DFT results

1. (100) tetragonal Ag2CuPS4 surface in I-4, no. 82, film thickness 5.5 Å: DFT (PBEsol) γ_surf 0.4 J/m^2